## Sr2Ca3Sb4 (P21/c), at 300 K
r2SCAN+rVV10 results
median mean free path of heat-carrying phonons: 17 nm
median group speed of heat-conducting phonon modes: 2.0 km s⁻¹
τ_median of heat-conducting phonons: 7.8 ps

## KLi₃B₄O₈ (R3̄), T = 600 K
DFT-r2SCAN results
median mean free path of heat-carrying phonons: 13 nm
median group speed of heat-conducting phonon modes: 3.6 km s⁻¹
τ_median of heat-conducting phonons: 2.7 ps

## ScGa(BO₃)₂ (R3̄), T = 600 K
DFT-r2SCAN results
median mean free path of heat-carrying phonons: 16 nm
median group speed of heat-conducting phonon modes: 4.4 km s⁻¹
τ_median of heat-conducting phonons: 3.2 ps

## LuV₂O₆ (P1̄), T = 300 K
r2SCAN+U results
median mean free path of heat-carrying phonons: 41 nm
median group speed of heat-conducting phonon modes: 2.8 km s⁻¹
τ_median of heat-conducting phonons: 13 ps

## MgTa₂O₆ (Pmn2₁), T = 600 K
DFT-r2SCAN results
median mean free path of heat-carrying phonons: 5.6 nm
median group speed of heat-conducting phonon modes: 2.9 km s⁻¹
τ_median of heat-conducting phonons: 1.8 ps

## scheelite SrWO₄, T = 600 K
DFT-r2SCAN results
median mean free path of heat-carrying phonons: 8.7 nm
median group speed of heat-conducting phonon modes: 2.2 km s⁻¹
τ_median of heat-conducting phonons: 3.6 ps

## Ba₅Pt₂O₉ (P321), T = 300 K
DFT-r2SCAN results
median mean free path of heat-carrying phonons: 26 nm
median group speed of heat-conducting phonon modes: 2.0 km s⁻¹
τ_median of heat-conducting phonons: 9.8 ps

## SnB₄O₇ (Pmn2₁), T = 600 K
DFT-r2SCAN results
median mean free path of heat-carrying phonons: 2.4 nm
median group speed of heat-conducting phonon modes: 2.7 km s⁻¹
τ_median of heat-conducting phonons: 0.88 ps

## Tm(SeO₃)F (P2₁/c), T = 300 K
DFT-r2SCAN results
median mean free path of heat-carrying phonons: 26 nm
median group speed of heat-conducting phonon modes: 2.3 km s⁻¹
τ_median of heat-conducting phonons: 8.8 ps

## AgCuF₆ (P312), T = 600 K
DFT-r2SCAN results
median mean free path of heat-carrying phonons: 15 nm
median group speed of heat-conducting phonon modes: 2.7 km s⁻¹
τ_median of heat-conducting phonons: 5.0 ps

## SiTe₂ (I4̄2d), T = 300 K
r2SCAN+rVV10 results
median mean free path of heat-carrying phonons: 29 nm
median group speed of heat-conducting phonon modes: 1.4 km s⁻¹
τ_median of heat-conducting phonons: 20 ps

## Lu₃AlO₆ (R3̄), T = 600 K
DFT-r2SCAN results
median mean free path of heat-carrying phonons: 52 nm
median group speed of heat-conducting phonon modes: 2.9 km s⁻¹
τ_median of heat-conducting phonons: 15 ps